Calculated properties

## clean (001) face of HfO2 in the monoclinic phase, Cl atom (in Cl4Ta; bonded to Ta; one of 2 alike) of reacted TaCl5 (split into Cl4Ta (on Hf and O) and Cl (on Hf)), at a coverage of 0.95/nm²
r2SCAN+rVV10 results
remark: the surface is metastable, as it has a lower form; other products may be lower
r(Cl-Ta): 2.32 Å
height above the topmost non-hydrogen atom of the adsorbate-free surface: 3.1 Å

## wurtzite AlN, defect pair of interstitial H and a missing Al atom (H_i–v_Al), charge -1, C1 but nearly Cs symmetry, atom: the defect's H, with 1 N as neighbours
r²SCAN results
on-site force constant along the stiffest axis (all other atoms fixed): 37.2 eV/Å²
second-largest eigenvalue of the single-atom Hessian (all other atoms frozen): 3.59 eV/Å²
minimum principal value of the onsite force-constant tensor Φ_ii (all other atoms clamped): 3.00 eV/Å²
H − D isotopic difference in harmonic zero-point vibrational energy (ZPVE): 89 meV

## hydroxylated (111)-oriented slab of bixbyite In2O3 with 3.4 bridged OH groups per nm², N atom (in C9H17N2Zr; bonded to 2 C and Zr) of the adsorbed product of the step O-H* + ZrCp(NMe2)3 → O-Zr(C5H5)(NMe2)2* + HNMe2, at a coverage of 0.56/nm²
r2SCAN ΔSCF on r2SCAN+rVV10 geometries results
remark: not checked against measurements; the product may have lower forms
ΔBE N 1s vs. isolated ZrCp(NMe2)3 molecule (N bonded to 2 C and Zr, 3-atom average): -0.24 eV
initial-state part of the N 1s shift (relative to N bonded to 2 C and Zr in gaseous ZrCp(NMe2)3, a mean over 3 such atoms): 0.93 eV
final-state (screening) part of the N 1s shift (relative to N bonded to 2 C and Zr in gaseous ZrCp(NMe2)3, a mean over 3 such atoms): -1.17 eV

## amorphous In-Ga-Zn-O (In:Ga:Zn = 1:3:6), O atom (bonded to 1 Ga and 2 Zn at 1.84 to 1.97 Å), no defects, quench #6
HSE06 on r2SCAN geometries results
remark: such values missed their lab check; a learned potential made the glass
¹⁷O quadrupole coupling C_Q (eQV_zz/h): 5.41 MHz

## sixfold-coordinated site on ScF3(100), reaction Sc* + 3 F* + 2 CO(g) → Sc vacancy + ScF3(CO)2(g) at a top Sc atom (originally bonded to 6 F), 1.62 nm² slab cell
ωB97M-V//r2SCAN+rVV10 results
remark: not checked against measurements; includes a rearrangement of the surface; the vacancy's form may be peculiar to r2SCAN+rVV10
total reaction energy per atom removed: 3.57 eV

## alpha-Al2O3 [R-3c], C on Al's site, net spin 1 μB at charge -2 and 2 μB at charge -3
DD-r2SCAN results
remark: one charge is never the lowest (negative U); the spin is unsure; such values missed their lab check
vertical PL energy, conduction band electron captured by the defect at q = -2: 1.21 eV
vertical optical ionization energy, electron to the conduction band, initial charge state -3: 4.87 eV
vertical emission energy for radiative hole capture at charge state -3: 5.28 eV
E_opt (vertical), hole photoionization to the valence band from charge -2: 8.94 eV

## bare rutile TiO2(110), ordered monolayer of the phosphonic acid C18H39O3P (R-PO(OH)2 → RPO3H* + H*, R = octadecyl, H* on a surface anion), 2.61 molecules/nm², 1 per cell
rev-vdW-DF2 results
remark: this kind of calculation missed its lab check; sensitive to the slab's thickness
monolayer height, measured from the uncoated surface's highest atom to the molecules' highest atom with H omitted: 12.8 Å

## clean InAs(110) slab, band of the antisymmetric Mo-O stretch of O bonded to In and Mo (one mode per cell) at the reacting site after the step MoO2Cl2 → MoO2Cl* + Cl*, 1.6 nm² per periodic cell
rev-vdW-DF2 results
remark: the product may have lower forms
wave number (harmonic): 843 cm^-1

## N in-diffusion saddle point for the mixed Al–Ni termination of NiAl(110), most weakly held atom of an adsorbed N layer, 5.7 atoms per nm² (4 per cell), remainder left on the surface, between the shallow (≤ 2.15 Å) and deeper (2.15–4.3 Å) minima, both lowest-energy sites
rev-vdW-DF2 results
maximum host displacement Δr_max due to all N atoms in the cell: 0.52 Å
host-lattice strain energy per cell due to all N atoms: 2.41 eV

## diffusion of Th along the fcc Ir Σ5 (310)[001] symmetric tilt GB
RPBE results
remark: the same calculation in r2SCAN missed its lab check
energy difference between substitutional Th and the most stable state of Th there: 0.00 eV
relative energy of the substitutional Th–vacancy pair on Ir sites, referenced to the most stable Th state there: 0.66 eV
ΔE of the Th interstitial or interstitialcy vs. the most stable Th configuration there: 1.11 eV

## amorphous indium-zinc oxide (5:1 In:Zn), O atom (of a hydroxyl; neighbours In at 2.26 Å (which has 5 O), In at 2.26 Å (6 O), In at 2.30 Å (5 O); H at 1.020 Å; 1.02 Å from the defect) at interstitial H (charge +1; as a hydroxyl; nearest metals In at 2.6 Å, In at 2.6 Å, In at 2.6 Å, In at 2.8 Å and Zn at 2.8 Å), broadening width 1 eV, energies corrected to reproduce the experimental peak in ZnO
r2SCAN with a full core hole results
remark: such values missed their lab check; a learned potential made the glass; includes a lasting rearrangement of the glass
leading-edge position of the O K-edge XAS at σ_abs = 0.25 Mb: 532.80 eV
center of mass of the O K-edge XAS spectrum between 528 and 548 eV: 539.23 eV
energy position of peak 1 of 3 in the O K-edge X-ray absorption near-edge structure: 534.2 eV
O K-edge NEXAFS peak energy (2nd peak out of 3): 539.2 eV
position of the 3rd of 3 oxygen K-edge X-ray absorption peaks: 545.8 eV

## the reaction Rh(hfac)(CO)2* → Rh(CO)2* + hfac* on Rh(111) precovered with 7.6 H per nm², 1.57 nm² cell, hfac: hexafluoroacetylacetonate
harmonic transition-state theory on optB88-vdW//rev-vdW-DF2 results
remark: the same calculation in rev-vdW-DF2 missed its lab check on clean surfaces' barriers; the barrier may be too high, as the path starts above the reactants' lowest state; may be too fast, as any rise to the separated fragments isn't counted
log10(k_f/s⁻¹) at 200 °C: 4.3
log10(k_f/s⁻¹) at 300 °C: 6.0
log10(k_f/s⁻¹) at 400 °C: 7.1
log10 of the reactive sticking probability at 300 °C, assuming no blocking by the layer: 0.0

## rhombohedral bismuth selenide, cerium at the bismuth position, chemical potentials referenced to the elemental phases
HSE06 results
remark: a hybrid suits this metal reservoir poorly; not checked against measurements
energy of defect formation with the Fermi level at the gap centre: -5.00 eV
preferred defect charge q with the electron chemical potential at mid-gap: 0.00 e
formation energy (charge 0, Fermi level at VBM): -5.00 eV

## a-SiO2 carrying 1.4 free OH nm⁻², reaction Si(OiPr)* + iPrOH(g) → Si(OiPr)2* + H* (on O) at a top Si atom (originally bonded to 4 O), 1.45 nm² slab cell
ωB97M-V//r2SCAN+rVV10 results
remark: not checked against measurements; a state may be metastable; another Si also takes a fifth neighbour, which the equation doesn't show; one patch of a glass that a learned potential made; the site is in a strained three-membered ring; the surface is metastable, as it has a lower form
energy change on ligand uptake: -0.88 eV

## hydroxylated monoclinic ZrO2(-111) surface (4.5 bridging OH/nm²), Ta atom (in C12H29N3Ta; bonded to 3 N, and to 2 O of the surface) of the adsorbed product of the step O-H* + Ta(NtBu)(NEt2)3 → O-Ta(NtBu)(NEt2)2* + HNEt2, at a coverage of 0.75/nm²
HSE06 ΔSCF on r2SCAN+rVV10 geometries results
remark: its lab check passed, but had no case like this; its calibration, in a metal, may not carry over; the product may have lower forms; less sure for a transition metal in a compound
Ta 4f7/2 binding energy (referenced to the vacuum level of the adsorbate-free surface, calibrated to one measured line): 29.28 eV

## amorphous InGaZnO4, O atom (bonded to 1 In, 1 Ga and 2 Zn; 3.46 Å from the defect) at an O vacancy with one H 4.2 Å away (charge -1; as H on metal; the missing O was bonded to 2 In, 1 Ga and 1 Zn; the metals nearest to the vacant site are In at 1.6 Å, In at 2.0 Å, Zn at 2.2 Å, Ga at 3.3 Å and Ga at 3.4 Å)
HSE06 on r2SCAN geometries results
remark: such values missed their lab check; a learned potential made the glass; metals trap two of the electrons, and in HSE06 such forms are almost never as stable as charge +1
¹⁷O quadrupole coupling C_Q (eQV_zz/h): -3.99 MHz

## reaction NiCp(NO)(g) + Si2H6(g) → NiSi2(s) + CpH(g) + 5/2 H2(g) + NO(g)
CCSD(T) with measured sublimation enthalpies and rev-vdW-DF2's formation energy of the solid results
ΔH_rxn(298 K): -0.95 eV

## single interstitial Ir atom in a-Si2N2O, charge state 0, averaged over the lowest-energy site in each cell
DD-PBE0 on r2SCAN geometries results
remark: not checked against measurements; a learned potential made the glass; the guest binds to a flaw of the glass in some cells
solution energy referenced to the isolated Ir atom: -4.11 eV

## (110) surface of CuCl, reaction Cu(PEt3)* + PEt3(g) → Cu(PEt3)2* at a top Cu atom (originally bonded to 3 Cl), 1.60 nm² slab cell
ωB97M-V//r2SCAN+rVV10 results
remark: not checked against measurements; the whole slab distorted, so it may not be the real surface
energy change on ligand uptake: -1.29 eV

## uncovered (111) face of copper, C atom (bonded to O and Co; one of 2 alike) of intact adsorbed dicobalt hexacarbonyl tert-butylacetylene, at a coverage of 0.67/nm²
PBEsol ΔSCF on r2SCAN+rVV10 geometries results
remark: not checked against measurements; partly dissociated, with a bond stretched by over 18%
core-level C 1s binding-energy shift (relative to C bonded to O and Co in gaseous CCTBA, a mean over 6 such atoms, after adding the adsorbate-free surface's work function): -2.17 eV

## non-crystalline HfSiO4, reaction Si-O + CH3OH → Si-OCH3 + H-O of one molecule with one Si-O bond, initial adsorbate-free structure, one representative bond, r = 1.62 Å, attacked atom Si (neighbors O ×4), leaving atom O (neighbors Si ×2, bond angle 133°)
r2SCAN+rVV10 results
remark: a learned potential made the glass
Bader charge on the attacked Si atom: 3.25 e
Bader charge on the leaving O atom: -1.62 e

## Si [No. 227], Nb_Si at the 60° perfect dislocation, Burgers vector 1/2⟨110⟩, line along ⟨110⟩, glide plane (111), core structure: glide set, with a 5/7 ring and its core atoms paired along the line, one defect per 15.4 Å of line
r²SCAN results
d_NN(Nb) at the dislocation core, q = +1: 2.49 Å
net atomic charge of Nb at the dislocation core from Löwdin population analysis, charge state +1: 0.38 e
core-centre distance of the minimum-energy site, charge +1: 1.6 Å
percentage excess in Voronoi volume, in the pristine core, at its preferred site in charge state +1: 2.6 %

## amorphous In-Ga-Zn-O (In:Ga:Zn = 1:1:2), Zn atom (neighbours O at 1.99, 1.99 and 2.02 Å; H at 1.66 Å; nearest metal Zn at 2.66 Å; 1.66 Å from the defect) at an O vacancy holding one H (charge -1; as H on metal; the missing O was bonded to 2 Ga and 1 Zn; nearest metals Ga at 1.5 Å, Ga at 1.7 Å, Zn at 2.1 Å, Zn at 3.2 Å and Zn at 3.4 Å)
r²SCAN results
remark: not checked against measurements; a learned potential made the glass; metals trap two of the electrons, and in HSE06 such forms are almost never as stable as charge +1; without the cell's charged background, about 0.2 eV higher per unit of positive charge; with the core hole its sign may differ
ΔE_B(Zn 1s, initial state) with respect to the pristine-film Zn average: 0.46 eV
initial-state chemical shift of the Zn 1s XPS binding energy from the same atom's defect-free value: 0.41 eV

## bixbyite La2O3, interstitial Si (Si_i), chemical potentials referenced to the elemental phases
HSE06 results
remark: a lower state may be missing; not checked against measurements
energy of defect formation with the Fermi level at the gap centre: -2.24 eV
preferred defect charge q with the electron chemical potential at mid-gap: 4 e
formation energy (charge +4, Fermi level at VBM): -12.13 eV

## breaking of the Ga-O bond in a cluster model of Ga2O3, GaCl2(H2O)-OGa(OH)2(H2O), on reaction with HCl in the aqueous phase, extra explicit H2O: 3, etchant: 1 mol/L, preassociated, pathway: metal binds incoming ligand first
ωB97M-V/SMD//B3LYP-D4 results
remark: this method missed its lab check; the metal has fewer neighbors than in many solids, so may react far more easily than its film; the metal may hold too few waters; ωB97M-V's barriers on metals are below measured ones; forms with a further bridge, which can be much lower, were left out
free energy of activation ΔG_act (25 °C, max. rise from reactants or any prior minimum): 33.8 kJ mol⁻¹
log10 of the pseudo-first-order Eyring rate constant per bond in s⁻¹ at 25 °C and 1 mol/L preassociated etchant: 6.9

## surface reaction NH2NH_ads → NH2_ads + NH_ads over Pt(111)
optB88-vdW//rev-vdW-DF2 results
remark: the same calculation in rev-vdW-DF2 missed its lab check
forward barrier E_a,fwd, referenced to the adsorbed reactant: 0.91 eV

## zinc-blende GeSi [No. 216], interstitial Zn (Zn_i), an ordered alloy, charge +1, spin 1/2, about Td symmetry, nucleus: Ge with 4 Si at 2.40 to 2.41 Å, 4.9 Å from the atom with the most spin, mean of 4 alike
PBEsol on HSE06 geometries results
remark: another electronic state than HSE06's; not a gapped ground state in this method
local spin population from Voronoi analysis: 0.005 electrons

## zinc-blende AsGa, defect pair of a missing As atom and a substitutional N impurity at the As site (v_As–N_As), charge state +3
r²SCAN results
Ga Bader charge (one atom, 1.6 Å from the defect center): 0.87 e
mean Bader charge on 2 Ga atoms at 2.9 Å from the defect centre: 0.87 e
mean Bader charge on 2 As atoms at 3.4 Å from the defect centre: -0.66 e
mean Bader charge on 2 Ga atoms at 3.6 Å from the defect centre: 0.61 e
Ga Bader charge (one atom, 4.0 Å from the defect center): 0.82 e
mean Bader charge on 2 As atoms at 4.4 Å from the defect centre: -0.65 e

## adsorbed SiCH3 on Si–Ti-terminated C54-TiSi2(131) (lattice constants ordered a < b < c)
rev-vdW-DF2 results
sum of net atomic Bader charges over the adsorbate: -0.23 e
adsorbate-induced work function change, one adsorbate per 1.11 nm²: -0.23 eV
upper end of the adsorbate's harmonic vibrational spectrum: 3026 cm^-1

## zinc-blende InP [No. 216], substitutional Ru impurity at the In site (Ru_In), lowest-energy configuration for each charge state
HSE06 results
hydrostatic strain-induced shift in formation energy for charge state q = 0 at ΔV/V = -1.5%: -115 meV
hydrostatic strain-induced shift in formation energy for charge state q = 0 at ΔV/V = +1.5%: 111 meV
E_f(ε) − E_f(0) for charge state q = 0, biaxial strain ε = -2% in the (001) plane, most favorable orientation: -230 meV
E_f(ε) − E_f(0) for charge state q = 0, biaxial strain ε = +2% in the (001) plane, most favorable orientation: 71 meV
formation enthalpy change of the defect in charge state 0 with uniaxial loading along [110] to -1% strain, preferred orientation: -48 meV
formation enthalpy change of the defect in charge state 0 with uniaxial loading along [110] to +1% strain, preferred orientation: -13 meV

## WSi2 [I4/mmm], S migration by the interstitial mechanism
r2SCAN+rVV10 on rescaled r2SCAN geometries results
remark: not checked against measurements
classical energy barrier to three-dimensional migration (no ZPE): 1.88 eV
ZPE-corrected 3D migration barrier (ZPE from r2SCAN): 1.84 eV

## Ga segregated to the coincidence interface between Mo(110) and Ru(0001), 1 solute per 1.05 nm², 15:16 surface unit cell match, twist angle 24.7°, Ru strain 3% and 0.9%
GGA-PBEsol results
remark: the same calculation in r2SCAN missed its lab check; an idealized interface, with no sites tried inside the Ru
ΔW_sep per solute atom (Rice-Wang), solute on the Mo fracture surface, negative for embrittlement: -0.77 eV